Within r2SCAN, hexagonal RbLu(SeO<sub>3</sub>)<sub>2</sub> (P6<sub>3</sub>mc, no. 186) is found to have an electrons per atom (filled shells, Se 4p) of 2.1, a band centre from the valence band top (filled shells, Se 4p) of -4.68 eV, an electrons per atom (filled shells, O 2p) of 4.9 and a band centre from the valence band top (filled shells, O 2p) of -2.43 eV.